DFT results

| Formula | Symmetry | System | Functional | Remark | Result |
|---|---|---|---|---|---|
| amorphous Ga2O3 | - | O atom (bonded to 3 Ga at 1.87 to 1.98 Å), non-defective cell, melt-quench realization 4 | LAK on r²SCAN geometries | such values missed their lab check; a learned potential made the glass | quadrupole coupling C_Q of ¹⁷O 4.67 MHz |
| gas-phase dissociative attachment (e + Si(SiH3)2 → SiH3⁻ + Si(SiH3)) | - | - | B2GP-PLYP-D3(BJ)//ωB97X-D3(BJ) | not checked against measurements | thermochemical threshold energy at 0 K 1.40 eV |
| clean (0001)-oriented α-Al2O3 surface | - | surface O atom (bonded to 2 Al, and to Si of the adsorbate; 0.1 Å above the adsorbate-free surface's top heavy atom) beside reacted SiH2Cl2 (split into SiH2 (on O) and 2 × Cl (on Al)), surface coverage 0.73 nm⁻² | r²SCAN+rVV10 | other products may be lower | shortest bond length O-Al 1.90 Å; longest bond length O-Al 1.91 Å; bond length O-Si (to the adsorbate) 1.70 Å |
| Cl on Se's site in free-standing monolayer MoSSe (Janus 2H) | - | - | r²SCAN+rVV10 | such values missed their lab check | transition level above valence band (+1/0) 1.05 eV; transition level below conduction band (+1/0) 0.62 eV; transition level relative to the vacuum level (+1/0) -4.83 eV; transition level above valence band (0/-1) 1.89 eV; transition level below conduction band (0/-1) -0.22 eV; transition level relative to the vacuum level (0/-1) -3.99 eV |
| CaF2 | Fm-3m | interstitial H, in its lowest form at each charge | DFT (r2SCAN) | not checked against measurements | isotropic principal value of the elastic dipole (positive if it expands the crystal) (charge -1, Fermi level at the valence band top) 4.4 eV |
| two-atom system of uncharged Be and Sr in free space | - | most stable electronic state found, E = 0 for the dissociated atoms | scalar-relativistic LDA | not checked against measurements | interaction energy (0.35 Å apart) 955.8 eV; interaction energy (0.4 Å apart) 687.8 eV; interaction energy (0.45 Å apart) 503.0 eV; interaction energy (0.5 Å apart) 375.3 eV; interaction energy (0.6 Å apart) 222.6 eV; interaction energy (0.7 Å apart) 141.3 eV |
| product complex for the gas-phase ligand-exchange reaction BCl3 + AlI3 → BCl2I + AlClI2 | - | total electron spin 0 | PBE0-D3(BJ)//ωB97X-D3(BJ) | not checked against measurements | enthalpy at 298 K relative to the separated reactants -19.0 kJ/mol |
| amorphous Si3N4 film surface with NH2 and NH site densities of 4.3 and 4.3 nm⁻², respectively | - | reaction [C5H7O2]* + MoO2Cl2 → Cl* + [C5H7O2]MoO2Cl at a full inhibitor layer of acetylacetone (enol) (bound by Hacac + NH2* → C5H7O2* + NH3; 3.4 per nm²), less one molecule per cell,, at a gas pressure of 10 Pa, in a 1.16 nm² simulation cell | transition-state theory on r²SCAN+rVV10 | not checked against measurements; its edge-sharing tetrahedra may be unusually reactive; one patch of a glass that a learned potential made; the slab has a lower form; with estimated vibrations | log10 of the net rate per site in s⁻¹, ignoring competing reactions (250 °C) -17.8; log10 of the net rate per site in s⁻¹, ignoring competing reactions (400 °C) -14.2; log10 of the net rate per site in s⁻¹, ignoring competing reactions (550 °C) -11.8 |
| Ru(0001) with adsorbed RuCl2(CO) | - | - | rev-vdW-DF2 | some starts fell apart, so it may be short-lived | shortest bond from adsorbate Ru to surface Ru 2.49 Å; shortest bond from adsorbate C to surface Ru 2.21 Å; shortest bond from adsorbate O to surface Ru 2.25 Å; shortest bond from adsorbate Cl to surface Ru 2.46 Å; Ru-C bond length within the adsorbate 1.93 Å; C-O bond length within the adsorbate 1.25 Å |
| amorphous In2O3 | - | O atom (bonded to 4 In; 2.54 Å from the defect) at an O vacancy (charge 0; the missing O was bonded to 4 In; nearest metals In at 1.6 Å, In at 1.8 Å, In at 2.2 Å, In at 2.5 Å and In at 3.6 Å) | DFT (r2SCAN) | not checked against measurements; a learned potential made the glass; with the core hole its sign may differ | initial-state O 1s binding-energy shift (relative to its element's mean in the defect-free film) 0.44 eV; initial-state O 1s binding-energy shift (relative to the same atom without the defect) 0.19 eV |
| amorphous SiO2 with 4.1 OH per 100 Å² of surface | - | reaction [C5H13O2Si]* + Ru(tmm)(CO)3 → [C5H13O2Si]Ru(tmm)(CO)2* + CO (Ru(tmm)(CO)3 = tricarbonyl(trimethylenemethane)ruthenium) at a full inhibitor layer of trimethoxy(propyl)silane (bound by Si(nPr)(OMe)3 + H* → SiC5H13O2* + CH4O; 2.8 per nm²), 1.45 nm² supercell | rev-vdW-DF2//r²SCAN+rVV10 | not checked against measurements; an unconfirmed saddle; one patch of a glass that a learned potential made; the slab has a lower form | transition-state energy (relative to the separated reactants) 1.37 eV; activation barrier (from the adsorbed state) 1.77 eV |
| formation of CH3(NH2) and Si(OH)4 from Si(OH)3(NHCH3) and H2O in aqueous solution | - | in pure water, 1 M undissociated molecules, continuum solvation only | ωB97M-V/C-PCM//B3LYP-D4 | checked against only a few measurements | Gibbs energy of reaction at 25 °C -50.9 kJ/mol |
| missing oxygen atom in amorphous In-Ga-Zn oxide with In, Ga and Zn in the atomic ratio 2:1:2 | - | model 4 (161 atoms/cell) | HISS + transition-state theory with r²SCAN prefactors | a learned potential made the glass; not checked against measurements; corrected for the glass's own relaxation | log10 of the defect's diffusivity in cm²/s (charge +2, at 100 °C) -23.5; log10 of the defect's diffusivity in cm²/s (charge +2, at 200 °C) -19.0; log10 of the defect's diffusivity in cm²/s (charge +2, at 300 °C) -15.9; log10 of the defect's diffusivity in cm²/s (charge +2, at 400 °C) -13.8 |
| CNH2* dissociation to CNH* + H* on the (110) face of the γ phase of TiAl, Al-terminated | - | - | r²SCAN+rVV10//rev-vdW-DF2 | the same calculation in rev-vdW-DF2 missed its lab check; the slab's lower magnetic state isn't used | activation barrier from the adsorbed reactant 1.27 eV |
| (Ge)(O)(Si)Si• center plus F near the interface between HfO2/SiO2 and Si0.75Ge0.25(001) epitaxially strained to Si | - | depth 0.6 Å in Si0.75Ge0.25 from interface 1, upper Si0.75Ge0.25(001)/SiO2 interface | hybrid DFT (HSE06) | one site in one model | net spin moment (charge state 0) 0.00 μB; length of the F atom's shortest bond, to Si (charge state 0) 1.601 Å; intrinsic atomic orbital (IAO) charge of the F atom (charge state 0) -0.54 e |
| interstitial Cr inside the layer in free-standing monolayer 2H-MoTe2 | - | - | rev-vdW-DF2 | - | most stable charge with Fermi level in mid gap 0.00 e |